Ti2OTe2 in I4/mmm, tetragonal
functional: r²SCAN+D4
remark: the magnetic order is undecided
spin polarization ratio at the Fermi energy (absolute value): 41 %

Co2EuAs2 in I4/mmm, tetragonal
functional: r²SCAN
spin polarization ratio at the Fermi energy (absolute value): 27 %
energy by which FM order is favored over the best competing order: 13 meV per magnetic atom

CoLaGe in P4/nmm, tetragonal
functional: r²SCAN
spin polarization ratio at the Fermi energy (absolute value): 0.0 %

GaZnMn6C2 in Fm-3m, cubic
functional: r²SCAN
spin polarization ratio at the Fermi energy (absolute value): 0.0 %

Co5Ti3B2 in P4/mbm, tetragonal
functional: r²SCAN
spin polarization ratio at the Fermi energy (absolute value): 82 %

AlCe in Pm-3m, cubic
functional: r²SCAN
spin polarization ratio at the Fermi energy (absolute value): 11 %

NiLi2N in P6/mmm, hexagonal
functional: r²SCAN
spin polarization ratio at the Fermi energy (absolute value): 4 %